Calculated properties

[MS-PBEl] TiIrZnGa (F-43m, no. 216), (110) surface plane, 12.9 Å thin film: workfunction = 4.4 eV
[MS1] TiNi4 (I4/m, no. 87), (110) surface plane, 4.0 Å thin film: workfunction = 4.5 eV
[HISS] Fe3N2 (Pnma, no. 62), (001) surface plane, 22.0 Å thin film (remark: doubtful: this k-mesh is coarse for a metal): workfunction = 4.3 eV
[r2SCAN+SOC] MgSc2Hf (P4/mmm, no. 123), (110) surface plane, 6.8 Å thin film: workfunction = 3.4 eV